First-principles data

NaCl(110) surface, slab thickness = 5.9 Å by WC → theoretical band gap E_g 4.09 eV; vs expt.: bulk NaCl (NaCl structure, Fm-3m): band gap = 8.6 eV
Al4P2AsSb (space group R3m, #160) by revPBE+D3(BJ) → theoretical band gap E_g 0.36 eV